Within HSE06, cubic ordered NiGa<sub>0.5</sub>Al<sub>0.5</sub> (space group No. 225) is found to have a density of states within about 0.2 eV of the Fermi level of 0.297 states/eV per atom and a mean Fermi velocity of 10.11 10⁵ m/s.